DFT results

| compound | system | functional | remark | result |
|---|---|---|---|---|
| non-crystalline In–Ga–Zn oxide with [In]:[Ga]:[Zn] = 1:4:1 | Zn atom (neighbours O at 1.91, 1.96, 2.02 and 2.08 Å; nearest metal Ga at 2.80 Å), quenched, defect-free, sample ID 7 | LAK ΔSCF on r2SCAN geometries | not checked against measurements; a learned potential made the glass | Zn 2p BE shift vs. mean Zn BE of the defect-free film 0.32 eV |
| amorphous GaZnO_x (Ga/Zn = 1/2) | Zn atom (with a share of the trapped electrons; neighbours O at 2.01, 2.14 and 2.19 Å; nearest metal Zn at 2.46 Å; 1.97 Å from the defect) at an O vacancy (charge 0; the missing O was bonded to 4 Zn; nearest metals Zn at 1.7 Å, Zn at 1.8 Å, Zn at 2.0 Å, Zn at 3.1 Å and Zn at 3.3 Å) | HSE06 ΔSCF on r2SCAN geometries | not checked against measurements; a learned potential made the glass | Zn 2p BE shift vs. mean Zn BE of the defect-free film -0.20 eV |
| non-crystalline In–Ga–Zn oxide with [In]:[Ga]:[Zn] = 1:1:4 | metal with a share of the trapped electrons at interstitial H (charge -1; with two electrons trapped on metals) | HSE06 ΔSCF on r2SCAN geometries | not checked against measurements; a learned potential made the glass; without the cell's charged background, about 0.2 eV higher per unit of positive charge; most sites may ionize in a larger cell; most sites include a lasting rearrangement of the glass; most sites are probably less stable than at charge +1 | Zn 2p XPS binding-energy shift from the element's average in the defect-free film (mean over 15 Zn-occupied sites) -0.11 eV; lowest Zn 2p binding energy shift among 15 Zn sites with respect to the Zn average in the defect-free film -0.74 eV; XPS binding-energy shift of Zn 2p from the zinc average in the defect-free film (highest value among 15 sites where the probed atom is Zn) 0.32 eV |
| non-crystalline In–Ga–Zn oxide with [In]:[Ga]:[Zn] = 3:2:1 | Zn atom (neighbours O at 1.94, 1.94, 1.99 and 2.12 Å; nearest metal Ga at 3.03 Å), quenched, defect-free, sample ID 3 | HSE06 ΔSCF on r2SCAN geometries | not checked against measurements; a learned potential made the glass | Zn 2p BE shift vs. mean Zn BE of the defect-free film 0.19 eV |
| amorphous GaZnO_x (Ga/Zn = 2/1) | Zn atom (with a share of the trapped electrons; neighbours O at 1.93, 1.97 and 2.16 Å; nearest metal Ga at 2.37 Å; 4.59 Å from the defect) at an O vacancy holding one H (charge -1; as H on metal; the missing O was bonded to 2 Ga and 1 Zn; nearest metals Zn at 1.8 Å, Ga at 1.8 Å, Ga at 2.4 Å, Ga at 3.0 Å and Ga at 3.2 Å) | HSE06 ΔSCF on r2SCAN geometries | not checked against measurements; a learned potential made the glass; it may ionize in a larger cell; metals trap two of the electrons; without the cell's charged background, about 0.2 eV higher per unit of positive charge | Zn 2p BE shift vs. mean Zn BE of the defect-free film -0.68 eV |
| non-crystalline In–Ga–Zn oxide with [In]:[Ga]:[Zn] = 2:1:1 | Zn atom (with a share of the trapped electrons; neighbours O at 1.93, 1.94 and 2.04 Å; nearest metal Zn at 2.83 Å; 1.55 Å from the defect) at an O vacancy (charge 0; the missing O was bonded to 3 In and 1 Zn; nearest metals Zn at 1.5 Å, In at 2.1 Å, In at 2.1 Å, In at 2.6 Å and In at 3.5 Å) | LAK ΔSCF on r2SCAN geometries | not checked against measurements; a learned potential made the glass; it may ionize in a larger cell | Zn 2p BE shift vs. mean Zn BE of the defect-free film -0.38 eV |
| amorphous GaZnO_x (Ga/Zn = 1/1) | Zn atom (with a share of the trapped electrons; neighbours O at 1.85 and 2.36 Å; nearest metal Ga at 2.39 Å; 1.89 Å from the defect) at an O vacancy (charge 0; the missing O was bonded to 2 Ga and 1 Zn; nearest metals Ga at 1.7 Å, Zn at 1.9 Å, Ga at 2.9 Å, Ga at 3.0 Å and Ga at 3.6 Å) | HSE06 ΔSCF on r2SCAN geometries | not checked against measurements; a learned potential made the glass; includes a lasting rearrangement of the glass | Zn 2p BE shift vs. mean Zn BE of the defect-free film 0.73 eV |
| non-crystalline In–Ga–Zn oxide with [In]:[Ga]:[Zn] = 1:1:2 | Zn atom (neighbours O at 1.85, 1.97 and 2.10 Å; H at 1.67 Å; nearest metal In at 3.03 Å; 1.67 Å from the defect) at an O vacancy holding one H (charge +1; as H on metal; the missing O was bonded to 2 In and 2 Zn; nearest metals Zn at 1.7 Å, In at 2.2 Å, In at 2.5 Å, Zn at 2.7 Å and Ga at 3.2 Å) | r2SCAN ΔSCF | not checked against measurements; a learned potential made the glass; without the cell's charged background, about 0.2 eV higher per unit of positive charge | Zn 2p BE shift vs. mean Zn BE of the defect-free film 0.48 eV |
| non-crystalline In–Ga–Zn oxide with [In]:[Ga]:[Zn] = 3:1:2 | Zn atom (neighbours O at 2.01, 2.08, 2.11, 2.13, 2.18 and 2.43 Å; nearest metal Ga at 2.77 Å; 3.75 Å from the defect) at an O vacancy (charge +2; the missing O was bonded to 3 In; nearest metals In at 2.5 Å, In at 2.6 Å, In at 3.0 Å, Zn at 3.2 Å and Zn at 3.4 Å) | HSE06 ΔSCF on r2SCAN geometries | not checked against measurements; a learned potential made the glass; without the cell's charged background, about 0.2 eV higher per unit of positive charge | Zn 2p BE shift vs. mean Zn BE of the defect-free film -0.15 eV |
| SiO2 on InGaZnO4 (both amorphous) | Zn atom (bonded to 4 O at 1.92 to 2.19 Å; 3.3 Å from the defect's centre; 6.2 Å into the amorphous InGaZnO4 from the interface) at an O vacancy with added 2 H (charge +4; 6.0 Å into the amorphous InGaZnO4 from the interface) in a stack | r2SCAN ΔSCF on HSE06 geometries | atoms' shifts narrowly missed their lab check; one small model of the interface; includes a wider rearrangement of the stack; an unsure alignment; the passivant doesn't stay bonded at the defect | Zn 2p binding energy shift with respect to the same atom without the defect 1.09 eV |
| amorphous InZnO_x (In/Zn = 1/2) | Zn atom (with a share of the trapped electrons; neighbours O at 1.92, 1.98 and 2.34 Å; nearest metal Zn at 2.51 Å; 1.62 Å from the defect) at an O vacancy (charge 0; the missing O was bonded to 2 In and 2 Zn; nearest metals Zn at 1.5 Å, Zn at 1.6 Å, In at 2.3 Å, In at 2.6 Å and Zn at 2.9 Å) | HSE06 ΔSCF on r2SCAN geometries | not checked against measurements; a learned potential made the glass | Zn 2p BE shift vs. mean Zn BE of the defect-free film 0.05 eV |
| non-crystalline In–Ga–Zn oxide with [In]:[Ga]:[Zn] = 2:1:2 | Zn atom (neighbours O at 1.92, 1.96 and 1.97 Å; H at 1.87 Å; nearest metal In at 2.96 Å; 1.87 Å from the defect) at an O vacancy holding one H (charge +1; as H on metal; the missing O was bonded to 2 In and 1 Zn; nearest metals In at 2.0 Å, Zn at 2.1 Å, In at 2.1 Å, Zn at 2.9 Å and Ga at 3.6 Å) | LAK ΔSCF on r2SCAN geometries | not checked against measurements; a learned potential made the glass; without the cell's charged background, about 0.2 eV higher per unit of positive charge | Zn 2p BE shift vs. mean Zn BE of the defect-free film 0.68 eV |